Simulation summary

* free-standing (-111) slab of monoclinic (P21/c) HfO2 with 6 cation layers, bare, doped with 1 Al for Hf and 1 interstitial H per 44 Å² cell, dopants in the outermost cation layer: PBEsol on r2SCAN+rVV10 geometries (remark: not checked against measurements) dissolution energy of aluminium from α-alumina and H2O, with monoclinic HfO2 as by-product -0.161 eV per Al, E_vac offset change vs. undoped film (dopant-side face − far face) -0.29 eV
* slab model of the tetragonal ZrO2 (101) surface (P42/nmc, free-standing, 6 cation layers), indexed on a 3.6 × 3.6 × 5.2 Å cell, bare, doped with 1 Al for Zr and 1 interstitial H per 45 Å² cell, dopants in the middle layers: r2SCAN on r2SCAN+rVV10 geometries (remark: not checked against measurements; the doped film is only metastable) dissolution energy of aluminium from α-alumina and H2O, with monoclinic ZrO2 as by-product 1.262 eV per Al, size of the change in the vacuum-level discontinuity caused by doping 0.11 eV